formula & space group & theory & refractive index at 589 nm (along b) & refractive index at 589 nm (at 35° from c) & refractive index at 589 nm (at 52° from a) \\
\hline
Na5TaO5 & C2/c & r²SCAN shifted to the HSE06 gap & 1.69 & 1.71 & 1.74 \\